β-Si3N4(0001) with 6.0 OH and 6.0 NH per nm², etch step (*N)SiF3 + HF(g) + H2O(g) → *NH + H2O(g) + SiF4(g) (HF breaking the last Si-N back bond, with H2O as the proton's relay; once the site has reacted with 2 HF), 1.50 nm² cell by HSE06-D3(BJ)//r²SCAN+rVV10 (remark: one edge is a state of the slab's back; the reference surface relaxed to a lower form; the surface is metastable, as it has a lower form) => lowest unoccupied level of the slab relative to the vacuum level before reaction -2.36 eV
HCOOH adsorbed on Ru(10-15) precovered with 1.2 dmpd per nm², 1.69 nm² cell, dmpd: 2,4-dimethylpentadienyl by optB88-vdW//rev-vdW-DF2 (remark: the same calculation in rev-vdW-DF2 missed its lab check on clean surfaces) => ΔE_ads (negative for stable adsorption) -1.32 eV